Simulation summary

Ga4TeSe3 (R3m, No. 160) by r2SCAN+D3(BJ) → average volume per atom 26.0 Å³ per atom
CdHfO3 (cadmium hafnate) (R3c, No. 161), 100% unlike-species pairs, R3 ordering by MACE-MPA-0 (machine-learned potential) → average volume per atom 13.0 Å³ per atom